DFT results

Within LDA, the (110) surface of MnNi2Al (space group Fm-3m) (4.0 Å film) is found to have a net moment of 1.07 μB/atom.
ZrFe6Si5Ge (space group P-6m2) was studied in LDA (remark: not the ground state), where its net moment equals 0.48 μB/atom.
Within r²SCAN, a (110) slab of Fe3CoB2 (space group #42) (7.2 Å thick) is found to have a net moment of 1.47 μB/atom.
Within AM05, a (110) slab of Fe2CoNi (space group #123) (6.2 Å thick) is found to have a net moment of 2.04 μB/atom.
Within GGA-PBEsol, a (100) slab of CoFe (space group #65) (7.0 Å thick) is found to have a net moment of 2.27 μB/atom.
Within GGA-PBE, NiCu (space group #12) is found to have a net moment of 0.09 μB/atom.
Within r²SCAN, the (100) surface of CaMnBi2 (space group P4/nmm) (4.5 Å film) (remark: not the ground state) is found to have a net moment of 1.07 μB/atom.
A (001) slab of R-MnO2 (6.9 Å thick) was studied in GGA-PBE (remark: not the ground state), where its net moment equals 1.00 μB/atom.
Within r2SCAN+rVV10, CrTaO4 (space group Pmn21) is found to have a net moment of 0.50 μB/atom.
A film, in (001) orientation, of FeSb2 (about 8 Å thick, with nickel in place of the outermost iron) was studied in AM05, where its net moment equals 0.25 μB/atom.
Within LDA, a (100) slab of Ni3Fe (space group #139) (5.3 Å thick) is found to have a net moment of 1.22 μB/atom.
A (11-20) slab of PtCoO2 delafossite (4.2 Å thick) was studied in GGA-PBEsol, where its net moment equals 0.30 μB/atom.